Ag2Eu2PAs in P-6m2 by GGA-PBEsol -> unit-cell edge length a 4.391 Å, unit cell dimension c 7.744 Å